DFT results

Q: What does r²SCAN give for Zr2CoNiBi2 (space group P-4m2) (remark: doubtful)?
A: The E_mix (ref. ZrNiBi and ZrCoBi, both F-43m) is -0.633 meV/atom.